Relaxed structures from a DFT study of an O vacancy near the interface of SiO2 on the polar faces of Al0.25Ga0.75N

They can include metastable forms and reference structures, such as a clean host or a free molecule. Learned potentials proposed many of the starting structures, and made any amorphous part.

A periodic cell (Al20Ga59H6N75O72Si33), relaxed in r2SCAN:
265
Lattice="11.4786 0 0 -0.4415 11.4701 0 0.8757 -0.6175 24.9292" pbc="T T T"
N 2.302 8.85 0.432
N 8.5 7.189 0.475
N 4.636 11.069 0.575
N 9.407 4.167 0.672
N 6.245 4.908 0.74
N 3.3 5.729 0.709
N 0.164 6.456 0.693
N 5.428 7.945 0.671
N 1.038 3.403 0.839
N 10.759 9.573 0.835
N 7.795 10.337 0.831
N 1.877 0.413 0.862
N 10.381 1.144 0.918
N 7.229 1.916 0.86
N 4.132 2.71 0.95
Ga 8.036 5.42 1.243
Ga 10.296 7.722 1.222
Ga 4.097 9.309 1.203
Ga 6.8 0.095 1.34
Ga 3.749 0.855 1.29
Ga 11.158 4.71 1.328
Ga 1.924 7.044 1.254
Ga 7.226 8.528 1.292
Al 1.055 10.068 1.279
Ga 9.018 2.403 1.394
Ga 2.787 3.99 1.42
Al 5.023 6.189 1.367
Al 9.493 10.866 1.429
Al 0.6 1.665 1.451
Ga 5.913 3.182 1.491
N 8.035 5.463 3.232
N 1.973 7.027 3.245
N 10.275 7.734 3.202
N 7.16 8.498 3.243
N 4.106 9.239 3.209
N 1.102 9.994 3.195
N 6.776 0.102 3.29
N 3.726 0.867 3.271
N 0.629 1.659 3.313
N 8.975 2.419 3.338
N 11.17 4.704 3.274
N 5.006 6.234 3.268
N 9.447 10.808 3.301
N 5.91 3.221 3.403
N 2.807 4.014 3.353
Ga 1.951 0.34 3.867
Ga 10.325 1.139 3.918
Ga 4.121 2.667 3.932
Ga 1.031 3.451 3.938
Ga 9.392 4.224 3.914
Al 6.318 4.991 3.911
Al 3.262 5.765 3.901
Ga 0.165 6.496 3.864
Ga 8.514 7.236 3.881
Al 5.424 8.003 3.855
Al 2.383 8.773 3.874
Ga 10.783 9.513 3.856
Ga 7.661 10.287 3.903
Ga 4.573 11.034 3.904
Ga 7.21 1.888 3.955
N 1.933 0.353 5.815
N 6.319 4.989 5.807
N 3.227 5.775 5.805
N 0.185 6.466 5.84
N 8.519 7.259 5.835
N 5.409 8.041 5.769
N 2.4 8.753 5.804
N 10.772 9.525 5.807
N 10.314 1.13 5.852
N 7.186 1.854 5.891
N 4.109 2.666 5.872
N 0.99 3.462 5.869
N 9.438 4.23 5.862
N 7.616 10.322 5.861
N 4.593 11.021 5.872
Ga 8.974 2.414 6.445
Ga 2.777 3.976 6.447
Al 11.179 4.714 6.445
Al 1.923 7 6.42
Ga 10.298 7.752 6.446
Al 4.136 9.269 6.445
Ga 1.054 10.045 6.449
Ga 9.424 10.798 6.429
Al 6.759 0.102 6.47
Ga 3.696 0.857 6.463
Ga 0.611 1.64 6.458
Ga 5.892 3.202 6.478
Ga 8.073 5.477 6.506
Ga 5.006 6.262 6.498
Ga 7.171 8.518 6.486
N 11.176 4.688 8.33
N 1.921 6.983 8.327
N 6.749 0.122 8.365
N 3.664 0.904 8.416
N 0.639 1.597 8.402
N 8.966 2.4 8.365
N 5.856 3.241 8.435
N 2.804 3.938 8.384
N 10.266 7.775 8.395
N 4.168 9.243 8.362
N 1.058 10.108 8.427
N 9.423 10.787 8.363
N 8.024 5.454 8.459
N 5.051 6.259 8.495
N 7.125 8.489 8.452
Al 4.107 2.691 8.935
Ga 0.113 6.478 8.948
Ga 2.379 8.774 8.93
Al 1.952 0.398 9.022
Ga 10.299 1.118 8.96
Ga 7.197 1.922 9.015
Ga 1.024 3.412 9.025
Ga 9.408 4.181 9.008
Ga 3.264 5.702 9.035
Ga 10.746 9.546 9.037
Ga 7.644 10.294 8.982
Ga 4.548 11.058 9.018
Al 6.31 4.962 9.13
Ga 8.504 7.245 9.098
Al 5.413 8.02 9.15
N 4.07 2.737 10.772
N 10.287 1.134 10.864
N 9.423 4.115 10.916
N 0.146 6.502 10.877
N 2.346 8.719 10.895
N 7.675 10.295 10.896
N 1.977 0.416 10.979
N 7.239 1.924 10.972
N 0.984 3.329 10.968
N 3.189 5.741 11.021
N 8.526 7.237 11.042
N 10.776 9.582 11.033
N 4.517 11.036 10.99
N 6.303 4.936 11.094
N 5.335 8.085 11.139
Al 1.865 6.973 11.216
Ga 1.105 10.081 11.422
Ga 6.773 0.115 11.493
Ga 3.803 1.01 11.522
Al 0.536 1.567 11.544
Al 9.006 2.385 11.545
Ga 11.184 4.681 11.52
Ga 9.402 10.849 11.521
Ga 5.8 3.088 11.576
Ga 2.738 3.904 11.652
Ga 8.149 5.404 11.669
Ga 10.311 7.747 11.741
Ga 7.208 8.541 11.665
Al 3.958 9.36 11.709
Ga 4.965 6.223 11.805
O 5.016 1.949 13.024
O 11.713 0.998 13.165
O 9.292 2.152 13.24
H 2.786 3.784 13.171
O 2.959 9.729 13.206
O 6.888 -0.124 13.26
O 11.357 5.082 13.275
H 10.531 7.87 13.252
O 8.666 5.175 13.385
O 7.55 8.898 13.431
O 4.961 6.012 13.627
O 9.081 11.049 13.639
Si 10.287 1.093 13.926
Si 7.508 10.4 13.992
Si 10.054 5.176 14.207
Si 5.143 2.211 14.646
O 3.23 7.614 14.704
O 6.297 3.378 14.776
Si 3.089 9.215 14.772
Si 4.127 6.291 14.982
O 3.665 2.616 15.176
O 10.048 6.519 15.153
O 10.146 3.976 15.29
O 3.003 5.138 15.255
O 4.471 9.855 15.27
O 5.58 0.94 15.524
O 10.585 1.406 15.478
O 7.022 10.507 15.53
O 1.111 3.175 15.791
O 1.841 9.513 15.778
Si 2.657 3.678 15.87
O 7.724 5.53 15.894
Si 5.49 10.896 15.953
Si 11.012 2.878 16.07
Si 7.071 4.024 16.062
O 5.06 6.527 16.329
Si 8.924 6.607 16.296
O 8.598 8.192 16.575
O 10.853 9.624 16.649
O 8.072 2.934 16.708
Si 0.924 9.356 17.125
O 5.909 4.227 17.178
O 2.98 3.755 17.43
Si 9.409 9.355 17.385
O 5.27 10.716 17.526
O 10.506 2.872 17.627
Si 5.609 5.741 17.673
O 9.484 6.08 17.725
O 8.452 10.635 17.715
O 1.075 7.904 17.892
Si 8.931 2.843 18.091
O 1.404 10.505 18.184
O 6.948 6.248 18.493
O 4.409 5.65 18.737
Si 3.176 4.595 18.776
O 8.544 1.489 18.879
Si 8.453 5.716 18.923
O 9.894 8.921 18.875
Si 8.209 -0.099 19.043
O 1.871 5.528 19.024
Si 5.785 -0.423 19.115
O 8.526 4.094 19.065
O 4.886 0.948 19.321
Si 1.444 7.075 19.269
Si 1.733 -0.386 19.702
O 2.292 1.132 19.81
O 3.531 3.419 19.817
O 2.709 7.842 19.936
O 4.64 9.745 19.866
Si 3.743 1.841 20.093
Si 9.965 9.881 20.193
O 11.223 10.91 20.172
O 8.98 6.456 20.26
O 11.65 6.934 20.291
O 8.612 10.761 20.313
Si 3.37 9.123 20.682
O 2.213 10.255 20.738
Si 10.233 7.145 21.039
O 10.076 8.738 21.32
O 4.273 1.911 21.617
O 5.858 -0.201 22.056
O 3.666 8.677 22.228
Si 5.264 1.173 22.628
O 10.129 6.48 22.553
O 6.166 8.652 23.136
O 5.367 4.205 23.216
O 1.572 7.317 23.217
O 11.493 4.285 23.27
O 2.766 4.712 23.331
O 10.222 1.924 23.367
O 6.453 1.955 23.409
O 8.792 4.109 23.364
O 7.417 6.271 23.38
O 1.584 0.893 23.488
O 4.694 6.623 23.526
Si 2.709 8.391 23.525
Ga 6.039 10.388 23.511
O 8.223 -0.544 23.558
O 8.749 8.348 23.556
O 1.998 9.866 23.646
O 10.359 10.366 23.603
Ga 7.032 3.743 23.726
Ga 1.201 5.583 23.664
Si 8.976 6.763 23.659
O 4.184 0.58 23.766
Si 10.221 3.47 23.783
Si 4.217 5.088 23.833
Si 6.164 7.251 23.821
Ga 11.311 0.607 23.867
Si 2.732 -0.064 24.032
Si 8.886 9.875 23.987
H 1.945 2.775 24.743
H 11.583 9.05 24.743
H 8.063 1.272 24.763
H 5.111 2.146 24.867

A periodic cell (Al20Ga59H6N75O72Si33, charge +2), relaxed in r2SCAN:
265
Lattice="11.4786 0 0 -0.4415 11.4701 0 0.8757 -0.6175 24.9292" pbc="T T T"
N 2.353 8.799 0.442
N 8.5 7.233 0.456
N 9.446 4.169 0.627
N 6.279 4.891 0.695
N 3.347 5.708 0.712
N 0.191 6.437 0.696
N 5.436 7.95 0.682
N 2.045 0.412 0.756
N 7.276 1.905 0.846
N 1.094 3.391 0.818
N 10.788 9.577 0.802
N 7.797 10.403 0.803
N 4.655 11.057 0.8
N 10.484 1.125 0.856
N 4.182 2.657 0.868
Ga 8.071 5.423 1.216
Ga 10.325 7.719 1.218
Al 1.108 10.053 1.233
Ga 11.196 4.689 1.335
Ga 1.953 7.008 1.281
Ga 7.24 8.565 1.302
Ga 4.107 9.256 1.313
Ga 3.798 0.862 1.445
Al 0.702 1.639 1.404
Ga 9.094 2.393 1.353
Ga 2.849 3.964 1.411
Al 5.067 6.176 1.37
Al 9.526 10.869 1.403
Ga 6.854 0.119 1.46
Ga 5.956 3.179 1.478
N 8.072 5.462 3.211
N 10.313 7.734 3.199
N 7.19 8.512 3.249
N 1.145 10 3.169
N 0.691 1.639 3.277
N 9.024 2.412 3.304
N 2.861 4.003 3.343
N 11.214 4.691 3.274
N 5.048 6.23 3.273
N 2.009 7.02 3.26
N 4.136 9.228 3.279
N 9.482 10.808 3.28
N 6.817 0.109 3.367
N 3.761 0.876 3.358
N 5.946 3.216 3.388
Ga 1.977 0.326 3.916
Ga 10.375 1.138 3.91
Ga 1.079 3.436 3.938
Ga 9.431 4.219 3.911
Al 6.36 4.989 3.92
Al 3.301 5.759 3.921
Ga 0.199 6.488 3.88
Ga 8.548 7.236 3.882
Al 5.464 7.994 3.898
Al 2.403 8.767 3.909
Ga 10.822 9.517 3.857
Ga 7.712 10.285 3.945
Ga 7.262 1.906 3.984
Ga 4.168 2.684 3.987
Ga 4.613 11.025 3.975
N 10.351 1.134 5.846
N 6.354 4.987 5.819
N 3.259 5.777 5.829
N 8.548 7.261 5.838
N 5.444 8.041 5.808
N 2.428 8.757 5.837
N 10.809 9.531 5.817
N 1.965 0.348 5.856
N 7.222 1.864 5.914
N 4.149 2.673 5.914
N 1.031 3.46 5.872
N 9.473 4.232 5.863
N 0.223 6.468 5.857
N 7.653 10.324 5.89
N 4.626 11.02 5.926
Ga 9.459 10.805 6.448
Al 6.796 0.109 6.508
Ga 3.732 0.862 6.51
Ga 0.641 1.645 6.481
Ga 9.013 2.419 6.465
Ga 5.932 3.21 6.523
Ga 2.81 3.981 6.486
Al 11.215 4.714 6.458
Ga 8.108 5.479 6.524
Ga 5.04 6.259 6.533
Al 1.957 7.007 6.461
Ga 10.328 7.751 6.457
Ga 7.208 8.519 6.521
Al 4.165 9.265 6.497
Ga 1.088 10.038 6.499
N 11.211 4.696 8.348
N 6.777 0.131 8.405
N 0.666 1.607 8.423
N 8.996 2.407 8.386
N 2.834 3.946 8.424
N 1.959 7.009 8.383
N 10.291 7.772 8.406
N 4.195 9.248 8.421
N 9.443 10.799 8.384
N 3.699 0.912 8.461
N 5.887 3.247 8.478
N 8.051 5.46 8.482
N 5.08 6.263 8.531
N 7.157 8.498 8.487
N 1.092 10.107 8.495
Ga 10.328 1.129 8.983
Al 4.139 2.699 8.986
Ga 9.44 4.188 9.028
Ga 0.146 6.488 8.978
Ga 2.426 8.786 9.031
Ga 10.752 9.543 9.04
Ga 7.665 10.303 9.024
Al 1.982 0.418 9.052
Ga 7.228 1.929 9.054
Ga 1.052 3.42 9.057
Ga 3.293 5.712 9.084
Ga 8.532 7.248 9.128
Ga 4.581 11.063 9.08
Al 6.337 4.971 9.17
Al 5.448 8.023 9.199
N 4.1 2.739 10.831
N 10.309 1.145 10.888
N 9.451 4.125 10.938
N 0.178 6.523 10.907
N 1.996 0.437 11.01
N 7.264 1.935 11.018
N 1.009 3.337 11.004
N 10.761 9.58 11.028
N 7.682 10.309 10.951
N 6.317 4.946 11.148
N 3.212 5.757 11.071
N 8.551 7.244 11.08
N 2.392 8.766 11.091
N 4.551 11.04 11.054
N 5.377 8.083 11.179
Al 1.89 6.992 11.296
Ga 1.064 10.11 11.354
Ga 11.211 4.696 11.536
Ga 9.415 10.862 11.523
Ga 6.794 0.137 11.568
Ga 3.83 1.008 11.581
Al 0.552 1.578 11.583
Al 9.033 2.397 11.579
Ga 5.827 3.093 11.615
Ga 2.76 3.914 11.695
Ga 8.17 5.406 11.694
Ga 7.234 8.542 11.711
Ga 10.334 7.751 11.77
Ga 4.982 6.24 11.862
Al 4.073 9.371 11.87
O 5.007 1.874 13.101
O 11.715 0.952 13.186
H 2.813 3.792 13.215
O 9.313 2.128 13.27
O 11.373 5.096 13.294
H 10.542 7.898 13.281
O 6.906 -0.049 13.357
O 8.67 5.135 13.409
O 7.471 8.92 13.5
O 3.572 9.717 13.56
O 4.889 6.127 13.699
O 9.072 11.024 13.727
Si 10.295 1.06 13.957
Si 7.493 10.421 14.049
Si 10.065 5.154 14.218
Si 5.121 2.182 14.707
O 6.224 3.391 14.794
Si 4.131 6.279 15.113
O 3.318 7.673 15.138
Si 3.31 9.27 15.104
O 3.639 2.546 15.224
O 10.024 6.484 15.177
O 10.169 3.956 15.298
O 3.008 5.106 15.312
O 10.6 1.378 15.507
O 6.98 10.503 15.616
O 5.619 1.007 15.759
O 1.116 3.15 15.807
O 1.892 9.652 15.818
Si 2.655 3.64 15.901
O 7.649 5.514 15.886
Si 11.025 2.855 16.069
Si 7.026 4.01 16.07
O 4.437 9.947 16.131
Si 5.606 11.024 16.235
Si 8.851 6.577 16.261
O 8.516 8.18 16.435
O 10.865 9.528 16.433
O 5.071 6.388 16.461
O 8.094 2.928 16.615
Si 0.885 9.385 17.063
Si 9.441 9.297 17.156
O 5.929 4.107 17.271
O 8.668 10.732 17.36
O 2.978 3.67 17.471
O 10.51 2.857 17.629
O 9.364 6.108 17.73
Si 5.539 5.59 17.803
O 0.994 7.93 17.815
Si 8.926 2.854 18.007
O 6.499 -0.3 18.174
O 1.148 10.533 18.202
Si 8.244 -0.098 18.547
O 6.849 6.161 18.604
O 8.467 1.462 18.721
O 9.779 8.873 18.683
Si 2.982 4.569 18.792
O 1.69 5.539 18.864
O 4.321 5.481 18.857
Si 8.375 5.658 18.931
O 8.488 4.036 19.023
O 4.302 1.021 19.127
Si 1.28 7.072 19.175
Si 5.327 -0.165 19.527
Si 1.368 -0.444 19.733
O 4.245 9.844 19.753
O 3.028 3.438 19.945
O 2.574 7.763 19.867
O 8.187 10.574 19.902
O 1.85 1.086 19.979
Si 9.636 9.796 20.01
Si 3.26 1.867 20.128
O 10.832 10.886 20.116
O 11.511 7.013 20.233
O 8.902 6.325 20.294
Si 3.072 9.073 20.638
O 1.835 10.123 20.741
O 6.016 0.285 20.946
Si 10.098 7.135 21.012
O 9.711 8.709 21.177
O 3.994 1.806 21.589
O 3.583 8.652 22.118
Si 5.328 1.148 22.187
O 10.075 6.579 22.563
O 6.416 1.858 23.104
O 5.387 4.161 23.219
O 11.455 4.356 23.186
O 1.629 7.226 23.191
O 5.928 8.743 23.24
O 4.578 -0.015 23.288
O 10.412 1.914 23.325
O 8.789 3.98 23.29
O 1.825 0.782 23.385
O 2.791 4.621 23.369
O 7.382 6.34 23.363
O 7.995 -0.532 23.503
O 4.664 6.602 23.503
Si 2.779 8.27 23.512
O 10.223 10.469 23.485
O 8.614 8.439 23.552
Si 10.26 3.454 23.733
Ga 7.05 3.68 23.672
Ga 1.234 5.524 23.68
Si 8.93 6.87 23.666
O 2.036 9.736 23.686
Ga 11.493 0.581 23.81
Si 4.237 5.047 23.846
Si 6.115 7.291 23.839
Si 2.947 -0.216 23.919
Si 8.773 9.98 23.948
Ga 5.844 10.414 23.854
H 2.019 2.799 24.722
H 11.613 9.024 24.708
H 8.11 1.205 24.754
H 5.141 2.044 24.777

A periodic cell (Al20Ga59H6N75O72Si33, charge +1, net moment 1 μB), relaxed in r2SCAN:
265
Lattice="11.4786 0 0 -0.4415 11.4701 0 0.8757 -0.6175 24.9292" pbc="T T T"
N 8.416 7.23 0.444
N 2.196 8.855 0.464
N 9.327 4.189 0.639
N 5.345 7.984 0.634
N 4.555 11.085 0.584
N 6.167 4.931 0.713
N 3.227 5.747 0.694
N 0.081 6.458 0.694
N 7.153 1.936 0.831
N 0.968 3.42 0.832
N 10.661 9.592 0.839
N 7.7 10.395 0.779
N 1.818 0.432 0.882
N 10.32 1.161 0.891
N 4.053 2.713 0.926
Ga 7.964 5.449 1.218
Ga 10.217 7.735 1.216
Ga 4.013 9.316 1.215
Ga 3.678 0.87 1.332
Ga 11.078 4.717 1.328
Al 4.95 6.219 1.347
Ga 1.839 7.037 1.27
Ga 7.147 8.57 1.265
Al 0.958 10.086 1.31
Ga 6.723 0.126 1.353
Ga 8.949 2.423 1.369
Ga 2.719 4.008 1.415
Al 9.404 10.891 1.412
Al 0.53 1.687 1.454
Ga 5.84 3.204 1.476
N 7.977 5.482 3.202
N 4.95 6.256 3.246
N 1.917 7.04 3.242
N 10.219 7.749 3.192
N 7.099 8.523 3.213
N 4.045 9.256 3.201
N 1.04 10.011 3.204
N 6.713 0.123 3.284
N 3.671 0.884 3.282
N 0.574 1.675 3.308
N 8.917 2.437 3.309
N 2.756 4.032 3.341
N 11.114 4.717 3.266
N 9.381 10.827 3.281
N 5.852 3.241 3.379
Al 5.37 8.021 3.848
Ga 1.891 0.356 3.879
Ga 10.266 1.158 3.904
Ga 7.156 1.912 3.944
Ga 4.07 2.69 3.934
Ga 0.98 3.469 3.934
Ga 9.335 4.242 3.899
Al 6.264 5.012 3.894
Al 3.211 5.782 3.899
Ga 0.11 6.509 3.862
Ga 8.456 7.255 3.86
Al 2.324 8.786 3.879
Ga 10.719 9.531 3.852
Ga 7.602 10.305 3.895
Ga 4.517 11.046 3.914
N 1.899 0.363 5.818
N 10.277 1.148 5.829
N 9.403 4.247 5.84
N 6.28 5.004 5.787
N 3.192 5.792 5.8
N 0.157 6.483 5.831
N 8.478 7.272 5.808
N 5.369 8.056 5.757
N 2.366 8.768 5.8
N 10.739 9.542 5.796
N 7.576 10.337 5.841
N 7.147 1.871 5.872
N 4.075 2.683 5.864
N 0.961 3.479 5.858
N 4.555 11.031 5.869
Ga 0.576 1.657 6.441
Ga 8.939 2.431 6.426
Ga 2.749 3.995 6.447
Al 11.147 4.731 6.431
Al 1.896 7.021 6.428
Ga 10.261 7.762 6.421
Ga 9.387 10.815 6.404
Al 6.723 0.119 6.458
Ga 3.667 0.875 6.461
Ga 5.859 3.22 6.473
Ga 8.036 5.49 6.487
Ga 4.973 6.275 6.497
Ga 7.135 8.53 6.469
Al 4.1 9.279 6.451
Ga 1.026 10.051 6.455
N 6.728 0.136 8.345
N 8.95 2.412 8.338
N 11.165 4.707 8.311
N 1.918 7.014 8.342
N 9.403 10.804 8.327
N 3.658 0.921 8.406
N 0.627 1.613 8.376
N 5.841 3.253 8.424
N 2.798 3.955 8.38
N 8.005 5.458 8.434
N 10.248 7.777 8.358
N 7.11 8.495 8.426
N 4.149 9.251 8.369
N 1.052 10.111 8.443
N 5.035 6.266 8.489
Ga 10.286 1.134 8.925
Al 4.099 2.705 8.94
Ga 0.106 6.499 8.934
Ga 7.625 10.305 8.945
Al 1.945 0.42 8.995
Ga 7.184 1.934 8.997
Ga 1.016 3.429 8.997
Ga 9.397 4.191 8.982
Ga 2.384 8.789 8.989
Ga 10.712 9.548 8.988
Ga 4.536 11.067 9.021
Al 6.299 4.97 9.125
Ga 3.251 5.718 9.05
Ga 8.493 7.246 9.063
Al 5.405 8.025 9.145
N 10.3 1.145 10.822
N 4.081 2.742 10.78
N 7.671 10.301 10.848
N 1.984 0.434 10.942
N 7.25 1.932 10.949
N 1 3.348 10.931
N 9.436 4.116 10.885
N 0.154 6.531 10.85
N 3.189 5.76 11.04
N 8.538 7.226 10.998
N 2.369 8.765 11.04
N 10.744 9.576 10.965
N 4.528 11.038 10.982
N 6.312 4.936 11.093
N 5.357 8.075 11.115
Al 1.862 6.993 11.27
Ga 1.044 10.112 11.298
Ga 6.78 0.125 11.467
Ga 3.82 1.007 11.522
Al 0.55 1.594 11.491
Al 9.019 2.386 11.515
Ga 11.199 4.697 11.465
Ga 9.4 10.86 11.453
Ga 5.815 3.083 11.575
Ga 8.166 5.403 11.646
Ga 7.225 8.53 11.596
Ga 2.74 3.91 11.653
Ga 10.303 7.752 11.714
Ga 4.98 6.228 11.808
Al 4.062 9.37 11.81
O 5.061 1.868 13.015
O 11.767 1.033 13.111
O 6.961 -0.14 13.223
O 9.303 2.117 13.204
H 2.797 3.746 13.169
O 11.461 5.106 13.208
H 10.529 7.886 13.224
O 8.763 5.18 13.339
O 7.617 8.862 13.349
O 3.596 9.702 13.489
O 9.174 11.017 13.508
O 4.981 6.035 13.632
Si 10.336 1.074 13.856
Si 7.613 10.371 13.875
Si 10.16 5.14 14.145
Si 5.244 2.118 14.636
O 6.348 3.34 14.7
Si 4.22 6.226 15.044
O 3.435 7.63 15.012
Si 3.505 9.236 15.055
O 3.776 2.511 15.191
O 10.264 3.892 15.159
O 10.158 6.423 15.154
O 3.092 5.061 15.253
O 10.644 1.337 15.414
O 7.271 10.488 15.428
O 5.767 0.903 15.57
O 1.214 3.076 15.667
Si 2.746 3.583 15.827
O 7.76 5.469 15.826
O 2.167 9.615 15.916
O 4.752 9.84 15.923
Si 11.122 2.809 15.959
Si 7.133 3.958 15.987
Si 5.896 10.966 16.129
Si 8.968 6.522 16.222
O 5.161 6.338 16.39
O 8.684 8.129 16.383
O 11.132 9.323 16.372
O 8.207 2.892 16.542
Si 9.677 9.219 17.071
Si 1.11 9.311 17.104
O 6.009 4.044 17.167
O 9.03 10.697 17.219
O 2.982 3.625 17.411
O 10.638 2.862 17.52
O 6.863 -0.365 17.694
Si 5.624 5.519 17.72
O 9.459 6.034 17.69
Si 9.056 2.786 17.925
O 1.26 7.898 17.936
O 1.242 10.515 18.209
Si 8.393 -0.179 18.279
O 6.934 6.066 18.536
O 8.691 1.368 18.599
O 9.983 8.792 18.613
Si 3.067 4.485 18.751
O 4.401 5.407 18.768
O 1.782 5.453 18.934
Si 8.459 5.57 18.876
O 8.597 3.951 18.964
Si 1.395 6.984 19.282
O 4.554 0.857 19.616
O 8.262 10.476 19.675
Si 0.993 10.969 19.745
O 3.18 3.337 19.876
Si 9.707 9.744 19.899
O 1.977 1.004 20.046
O 2.644 7.587 20.131
O 4.334 9.667 20.066
O 10.887 10.851 20.088
Si 5.514 -0.36 20.152
O 8.951 6.251 20.247
Si 3.37 1.804 20.274
O 11.556 6.929 20.256
Si 3.068 8.969 20.818
O 1.816 9.997 20.757
Si 10.116 7.094 20.979
O 9.724 8.669 21.098
O 3.937 1.972 21.797
O 5.706 -0.082 21.855
O 3.484 8.716 22.368
O 10.046 6.545 22.54
Si 5.067 1.252 22.647
O 6.011 8.7 23.081
O 5.269 4.18 23.209
O 11.387 4.308 23.22
O 10.163 1.93 23.344
O 8.691 4.079 23.314
O 2.68 4.729 23.321
O 7.334 6.316 23.347
O 1.409 7.32 23.265
O 6.313 1.927 23.379
O 8.059 -0.522 23.452
O 1.562 0.911 23.49
O 4.626 6.619 23.493
O 8.621 8.407 23.518
O 10.229 10.424 23.525
Si 8.889 6.831 23.634
Si 2.525 8.386 23.638
Ga 5.889 10.407 23.558
O 4.171 0.345 23.714
Ga 6.946 3.777 23.717
Ga 1.102 5.57 23.671
O 1.78 9.849 23.735
Ga 11.267 0.627 23.843
Si 10.132 3.478 23.751
Si 4.133 5.099 23.822
Si 6.072 7.291 23.784
Si 8.763 9.939 23.931
Si 2.64 -0.102 24.067
H 7.996 1.283 24.736
H 1.874 2.791 24.736
H 11.499 9.064 24.748
H 5.05 2.154 24.847
